{"formula": "NaRhF4", "sg": "P21/c, monoclinic", "xc": "HSE", "theoretical VBM–CBM gap [eV]": 3.38}
{"formula": "La3NiAl3Si2", "sg": "P-62m", "xc": "r²SCAN", "theoretical VBM–CBM gap [eV]": 0.00}
{"formula": "Tl3Zn2MnF9", "sg": "P-3m1, trigonal", "xc": "HSE", "theoretical VBM–CBM gap [eV]": 4.61}
{"formula": "RaCdOTe", "sg": "P63mc, hexagonal", "xc": "HSE", "theoretical VBM–CBM gap [eV]": 2.39}
{"formula": "BaNiSnGe2", "sg": "I4mm, tetragonal", "xc": "HSE", "theoretical VBM–CBM gap [eV]": 0.00}
{"formula": "Zr2SeS2", "sg": "Immm, orthorhombic", "xc": "HSE", "theoretical VBM–CBM gap [eV]": 0.00}
{"formula": "LaIrPdGe2", "sg": "I-4m2, tetragonal", "xc": "HSE", "theoretical VBM–CBM gap [eV]": 0.00}
{"formula": "RbCu2Sc3Te6", "sg": "C2/m, monoclinic", "xc": "HSE", "theoretical VBM–CBM gap [eV]": 0.64}
{"formula": "CH3CsN2O", "sg": "P212121", "xc": "HSE", "theoretical VBM–CBM gap [eV]": 5.82}
{"formula": "HfMn6Co6", "sg": "Immm", "xc": "r²SCAN", "theoretical VBM–CBM gap [eV]": 0.00}
{"formula": "PdGaSb", "sg": "P42/mmc, tetragonal", "xc": "r²SCAN", "theoretical VBM–CBM gap [eV]": 0.00}
{"formula": "Tl3La2MnS6", "sg": "C2/m, monoclinic", "xc": "r2SCAN+rVV10", "theoretical VBM–CBM gap [eV]": 0.36}
{"formula": "Ge3O4", "sg": "P42/mbc", "xc": "HSE", "theoretical VBM–CBM gap [eV]": 3.18}
{"formula": "CsCdCo2Cl8", "sg": "P-1, triclinic", "xc": "r2SCAN+U+rVV10", "theoretical VBM–CBM gap [eV]": 0.08}
{"formula": "HfPt6Ga", "sg": "P4/mmm, tetragonal", "xc": "r²SCAN", "theoretical VBM–CBM gap [eV]": 0.00}
{"formula": "K2Na2IrO4", "sg": "P21/c, monoclinic", "xc": "HSE", "theoretical VBM–CBM gap [eV]": 2.55}
{"formula": "C12H12AgK5N2O22S4", "sg": "P-1, triclinic", "xc": "r2SCAN+rVV10", "theoretical VBM–CBM gap [eV]": 2.09}
{"formula": "Rb2UI2Cl4", "sg": "I4/mmm", "xc": "r2SCAN+U", "theoretical VBM–CBM gap [eV]": 1.80}
{"formula": "YMoO4", "sg": "C2/c, monoclinic", "xc": "HSE", "theoretical VBM–CBM gap [eV]": 1.42}
{"formula": "Sr4NiRh2C5", "sg": "C2/m", "xc": "r²SCAN", "theoretical VBM–CBM gap [eV]": 0.00}
{"formula": "SnSb2Te3", "sg": "P-3m1, trigonal", "xc": "HSE", "theoretical VBM–CBM gap [eV]": 0.00}
{"formula": "FrTlS", "sg": "Pnma, orthorhombic", "xc": "HSE", "theoretical VBM–CBM gap [eV]": 2.23}
{"formula": "MgVO3", "sg": "Cmcm", "xc": "GW (G0W0@r2SCAN)", "theoretical VBM–CBM gap [eV]": 3.59}
{"formula": "Gd3AlVS7", "sg": "P63, hexagonal", "xc": "HSE", "theoretical VBM–CBM gap [eV]": 2.40}
{"formula": "K3NaFeCl6", "sg": "C2/c, monoclinic", "xc": "HSE", "theoretical VBM–CBM gap [eV]": 3.92}
{"formula": "SmCoAsO", "sg": "P4/nmm, tetragonal", "xc": "HSE", "remark": "4f levels left out", "theoretical VBM–CBM gap [eV]": 0.00}
{"formula": "Rb2MgSnSe4", "sg": "I-42m", "xc": "r2SCAN+rVV10", "theoretical VBM–CBM gap [eV]": 2.46}
{"formula": "Pd8As2Se", "sg": "C2/m, monoclinic", "xc": "r²SCAN", "theoretical VBM–CBM gap [eV]": 0.00}
{"formula": "KFeAsF6", "sg": "C2", "xc": "HSE", "theoretical VBM–CBM gap [eV]": 4.12}
{"formula": "Ba2LaAuO6", "sg": "Fm-3m", "xc": "HSE", "theoretical VBM–CBM gap [eV]": 3.54}
{"formula": "LuBiO4", "sg": "P21/c, monoclinic", "xc": "HSE", "theoretical VBM–CBM gap [eV]": 2.12}
{"formula": "Ca2CoRhN2", "sg": "Pmmm, orthorhombic", "xc": "r²SCAN", "theoretical VBM–CBM gap [eV]": 0.00}